First-principles data

formula; symmetry; theory; atomic volume [Å³/atom]
Ta6VCrMn8; I4/mmm; HSE; 13.4
Nb4MoSi3C8; P3m1; r²SCAN; 12.6